With r²SCAN on r²SCAN+rVV10 geometries, we obtain for a surface Hf atom (bonded to 4 O and 2 F; 3.4 Å below the surface's top heavy atom) of F-terminated amorphous HfO2 (6.7 F nm⁻²) (remark: one small patch, and a learned potential made the glass; the surface is metastable, as it has a lower form) a ground-state q_Bader(Hf) of 2.65 e and a net Bader charge of the core-ionized hafnium atom, core-hole charge included of 2.81 e.